{"compound": "V4In2CN", "space_group": "P-3m1", "system": "O substituting for C, 1 in 4", "method": "SOGGA", "density of states within about 0.4 eV of the Fermi energy [states/eV per atom]": 0.825}
{"compound": "Ta4Ti3C7", "space_group": "R3m", "system": "Ag substituting for Ti (site 3 of 3), 16.7% Ag", "method": "PBEsol", "density of states within about 0.4 eV of the Fermi energy [states/eV per atom]": 0.300}
{"compound": "ZrNi3Zn2", "space_group": "P-3m1", "system": "In substituting for Zn (next to 8 Ni), 6.25% In", "method": "r2SCAN+rVV10", "density of states within about 0.4 eV of the Fermi energy [states/eV per atom]": 0.618}
{"compound": "PtMg11Sr", "space_group": "No. 2", "method": "TM", "density of states within about 0.4 eV of the Fermi energy [states/eV per atom]": 0.497}
{"compound": "SrCu3", "space_group": "C2/m", "system": "Ba substituting for Sr (20-fold site), 1 in 9", "method": "r²SCAN", "density of states within about 0.4 eV of the Fermi energy [states/eV per atom]": 0.446}
{"compound": "CrMoC", "space_group": "No. 156", "system": "neutral Cr-on-Mo antisite (CrMo), 27-atom simulation cell", "method": "r2SCAN+rVV10", "density of states within about 0.4 eV of the Fermi energy [states/eV per atom]": 0.721}
{"compound": "Ti", "space_group": "No. 191", "system": "substitutional W (WTi) (11-fold site), on 1 of 48 sublattice sites", "method": "r2SCAN+D3(BJ)+SOC", "density of states within about 0.4 eV of the Fermi energy [states/eV per atom]": 1.041}
{"compound": "Co2Mn", "space_group": "No. 227", "system": "Fe substitutional on Mn (FeMn), on 1 of 8 sublattice sites", "method": "PBEsol", "density of states within about 0.4 eV of the Fermi energy [states/eV per atom]": 1.123, "spin polarization near the Fermi level [%]": -40.93, "total magnetization of the cell [μB]": 52.19, "highest spin magnetic moment among all atomic sites [μB]": 3.367}
{"compound": "filled skutterudite Pt4BaGe12", "system": "Al substitutional on Ge (AlGe), dopant: Al, 8.33%", "method": "PBEsol", "remark": "doubtful: this method may have relaxed the cell to another structure than the given one", "density of states within about 0.4 eV of the Fermi energy [states/eV per atom]": 0.458}
{"compound": "Pd5Ti3", "space_group": "No. 123", "system": "Ta substitutional on Ti (TaTi) (next to 9 Pd and 5 Ti), on 1 of 12 sublattice sites", "method": "PBEsol", "density of states within about 0.4 eV of the Fermi energy [states/eV per atom]": 0.781}
{"compound": "BaSrNi4Zn6", "space_group": "Amm2", "method": "TM", "density of states within about 0.4 eV of the Fermi energy [states/eV per atom]": 0.572}
{"compound": "In3Se4", "space_group": "R-3m", "method": "r2SCAN+rVV10", "density of states within about 0.4 eV of the Fermi energy [states/eV per atom]": 0.171}